Simulation summary

LiZnN (F-43m), (110) surface, 7.0 Å film by PBE -> ionisation energy 2.9 eV
NiMoP2 (P63/mmc), W substituting for Mo, 1 in 8 by LDA -> DOS within ~0.4 eV of EF 0.343 states/eV per atom
1T-PtSe2 (P-3m1), neutral Se interstitial, 27-atom cell, Pt-rich by SevenNet-0 (machine-learned potential) (remark: doubtful: it includes the strain energy of another functional's geometry) -> ΔEf 3.0 eV
PtSnTeSSe2, neutral Te vacancy defect in a sheet, 36-atom supercell, elemental reference states by PBE (remark: doubtful: it includes the strain energy of another functional's geometry) -> ΔEf 1.4 eV
osmium diselenide, thin (001)-oriented layer, approximately 9 Å thick, with Te on the outermost Se sites by HSE06 -> calculated VBM–CBM gap 0.8 eV
B2 FeCo (Pm-3m) by LAK -> maximum site-projected spin moment 3.109 μ_B; vs expt.: ordered moment = 2.8 μB (for Fe, ordered alloy, approximate, neutron diffraction and magnetization)
CoNiSi4 (P4/mmm), (101) surface, 12.3 Å film by PBEsol -> mean nearest-neighbour distance 2.286 Å, distance between the top and bottom atomic planes of the slab 10.64 Å, shortest nearest-neighbor distance 2.253 Å
monoclinic ordered MgS0.6Se0.4 (Cm, No. 8) by PET-MAD-S 1.6 (machine-learned potential) -> volume 24 Å^3/atom
InGaAlAs3, (10-10) film, about 7 Å thick (on the ordered crystal's own axes), with Sb for the outermost As by PBEsol -> mean nearest-neighbour distance 2.530 Å, thickness d from the bottommost to the topmost atom 6.032 Å, distance from a substituted site to the nearest host atom in the film 2.563 Å
monoclinic Zr7HfC3N5 (Cm, No. 8) by PBE (remark: doubtful: it includes the strain energy of another functional's geometry) -> energy of mixing ΔE_mix (reference states: HfZr7N8 and HfZr7C8, both in space group C2/m) -42.34 meV per atom
tetragonal lithium hydroxide (P4/nmm, No. 129), 2D sheet, 2L by r2SCAN+D3(BJ) (remark: doubtful) -> thickness d from the bottommost to the topmost atom 7.762 Å, mean interlayer spacing ⟨d⟩ 4.157 Å
Ag2S (Cmcm), (010) surface, 13.9 Å film by vdW-DF-cx -> ionisation energy 5.9 eV
orthorhombic germanium diselenide(010) (Fdd2, No. 43), d_slab = 22.1 Å by PBE -> mean nearest-neighbour distance 2.399 Å, distance between the top and bottom atomic planes of the slab 20.60 Å, shortest nearest-neighbor distance 2.378 Å
trigonal SnIn2Bi3Au3 (P3m1, No. 156) by LDA -> DOS within ~0.4 eV of EF 0.394 states/eV per atom
wurtzite gallium arsenide(11-20), d_slab = 10.0 Å by PW91 -> surface energy 0.5 J/m2; vs expt.: GaAs (F-43m): surface energy = 0.73 J/m² (single crystal, (110) face, indentation bend fracture)
orthorhombic WTaGe2Si2(010) (Amm2, No. 38), d_slab = 7.0 Å by MACE-MPA-0 (machine-learned potential) -> surface energy 1.5 J/m2